First-principles data

Calculations on diffusion of the interstitial H along the coincidence interface of Al-terminated θ-CuAl2(001) with N-terminated WC-type TaN(0001) (matched at 3:15 surface cells, rotated by 15°, TaN strained by 0.1% and -3.7%) with PBEsol (remark: the same calculation in r2SCAN missed its lab check; an idealized interface) yield a segregation energy from the same defect in bulk CuAl2 (negative if bound) of -0.52 eV.

With r2SCAN, we obtain for diffusion of the interstitial H along the Σ5 (310)[001] symmetric tilt grain boundary in θ-CuAl2 (remark: not checked against measurements) a segregation energy from the same defect in bulk CuAl2 (negative if bound) of 0.02 eV.